Computed values

Li2ZnSiSeSTe2 [P1] / PBEsol / compression modulus: 38 GPa
Ta2Co5NiAl4 [I4/mmm] / PBEsol / compression modulus: 207 GPa
MoGaO3 [C2/c] / PET-OMat-S (machine-learned potential) (remark: not the ground state) / compression modulus: 136 GPa
Y2Cr2CoAl [C2/m] / PET-OMat-S (machine-learned potential) / compression modulus: 68 GPa